DFT results

compound	system	method	effective coordination number around Hf	average length of bonds to Hf [angstrom]	effective coordination number around O	average length of bonds to O [angstrom]
orthorhombic (oIII, Pca2_1) HfO2 with 3.12% of its oxygen sites left vacant without charge compensation	lattice-matched to the (001) plane of the polar phase at -2% biaxial strain, in its own lowest-energy orientation, Hf32O62 supercell	r2SCAN+rVV10	6.5	2.128	3.4	2.127